Calculated properties

* Cd4SnSe5 (I4/mmm), -0.75% uniaxial strain along [110]: r2SCAN ⟨ε$_{⊥}$⟩ 0.210 %